First-principles data

SrSi₆N₈ (100) [Imm2] covered by BaSe (100) [Fm3̄m] by r2SCAN+rVV10 → separation work 1.68 J/m2, smallest cross-interface atomic separation 2.34 Å, interfacial dipole -1.88 eV
Si₃N₄ (101̄0) [P31c] covered by AlN (112̄0) [P6₃mc] by r2SCAN+rVV10 → separation work 2.51 J/m2, smallest cross-interface atomic separation 1.52 Å, interfacial dipole -2.14 eV
Rh (001) on WO₃ (1̄01) by r2SCAN+rVV10 (remark: this method failed a lab check: a work of adhesion's change between two substrates) → ideal work of separation (W_sep) 0.910 J/m2, adhesion work (no more than twice the surface energy of the metal) 0.914 J/m2, angle of contact 135 °
CuI (111)B [F4̄3m] covered by Al (111) [Fm3̄m], fit 4 by r2SCAN+rVV10 (remark: this method failed a lab check: work of separation) → separation work 0.569 J/m2
HfB₂ (0001) [P6/mmm] covered by Al (111) [Fm3̄m] by r2SCAN+rVV10 → separation work 3.64 J/m2, smallest cross-interface atomic separation 2.75 Å, contact potential difference Φ(film) − Φ(substrate) -0.803 eV
Fm-3m Rh(110) on Pm-3m TaIr3(110), fit 3 by r2SCAN+rVV10 → separation work 6.85 J/m2, smallest cross-interface atomic separation 2.68 Å, contact potential difference Φ(film) − Φ(substrate) 0.472 eV
Fm-3m Au(111) on R-3c InF3(01-12), fit 2 by r2SCAN+rVV10 (remark: this method failed a lab check: work of separation) → separation work 0.645 J/m2
GaF₃ (112̄0) [R3̄c] covered by MgF₂ (101) [P4₂/mnm] by r2SCAN+rVV10 → separation work 1.69 J/m2, smallest cross-interface atomic separation 1.93 Å, interfacial dipole -1.84 eV
SiS₂ (100) [Ibam] covered by BaF₂ (111) [Fm3̄m] by r2SCAN+rVV10 → separation work 0.148 J/m2, smallest cross-interface atomic separation 3.12 Å, interfacial dipole 0.127 eV
Pm-3m CsBr(110) on Fm-3m Na2Te(110) by r2SCAN+rVV10 → separation work 0.249 J/m2, smallest cross-interface atomic separation 2.96 Å, interfacial dipole -0.960 eV
Fm-3m CaS(100) on Fd-3m Si(100) by r2SCAN+rVV10 → separation work 1.11 J/m2, smallest cross-interface atomic separation 2.34 Å, interfacial dipole -2.22 eV
InGaP₂ (112) [P4̄m2] [zincblende (110)] covered by NaF (100) [Fm3̄m] by r2SCAN+rVV10 → separation work 0.277 J/m2, smallest cross-interface atomic separation 2.02 Å, interfacial dipole -1.69 eV
K₂PtCl₆ (100) [Fm3̄m] covered by Ca₄Bi₂O (001) [I4/mmm] by r2SCAN+rVV10 → separation work 0.308 J/m2, smallest cross-interface atomic separation 2.73 Å, interfacial dipole 0.0983 eV
PbS (110) [Fm3̄m] covered by BaTiO₃ (100) [P4mm] by r2SCAN+rVV10 → separation work 0.888 J/m2, smallest cross-interface atomic separation 2.49 Å, interfacial dipole 0.303 eV
Fm-3m LaS(100) on I4/mmm In(101), fit 3 by r2SCAN+rVV10 → separation work 1.18 J/m2, smallest cross-interface atomic separation 3.33 Å, contact potential difference Φ(film) − Φ(substrate) -2.03 eV
Li₃Sb (110) [Fm3̄m] covered by La (0001) [P6₃/mmc] by r2SCAN+rVV10 (remark: this method failed a lab check: work of separation) → separation work 1.38 J/m2